The complex formed by Nb substituting for Hf and Ba substituting for Hf in m-hafnium oxide (lowest formation energy configuration for each q) was studied in HSE06 hybrid DFT (remark: the pair may not be bound; the supercell may bias an open shell's anisotropy; it may have changed its form; not checked against measurements), where its E_f(strained) − E_f(unstrained) for q = -3 at EF = E_VBM, hydrostatic ΔV/V0 = +1.5% equals -429 meV and its formation enthalpy change of the defect in charge state -3 with -2% equibiaxial strain in the (001) plane, Fermi energy at the valence-band edge equals 897 meV.

The complex formed by S substituting for O and Cu substituting for Zn in zincite (zinc oxide) (lowest formation energy configuration for each q) was studied in HSE06 hybrid DFT (remark: a charge isn't stable at this strain; not checked against measurements), where its E_f(strained) − E_f(unstrained) for q = +1 at EF = E_VBM, hydrostatic ΔV/V0 = +1.5% equals -166 meV, its formation enthalpy change of the defect in charge state +1 with -2% equibiaxial strain in the (001) plane, Fermi energy at the valence-band edge equals 308 meV, its formation enthalpy change of the defect in charge state +1 with +2% equibiaxial strain in the (001) plane, Fermi energy at the valence-band edge equals -308 meV and its ΔE_form (-1% strain, uniaxial stress ∥ [100], q = +1, EF at VBM, most stable orientation) equals 44 meV.